First-principles data

- orthorhombic Al4FeLa (space group No. 51): DFT-r2SCAN mean energy of a set of vacancies 1.55 eV
- K2Y2B2TeO10 (space group P21/c): G0W0 with spin-orbit coupling calculated band gap 6.19 eV
- cubic ordered ZnTe0.25Se0.75(1 1 0) surface (space group No. 215): r2SCAN+rVV10 surface energy 0.50 J/m²
- rhombohedral ZnCu3Li2 (space group No. 166): DFT-r2SCAN shear modulus 39 GPa, Young's modulus 101 GPa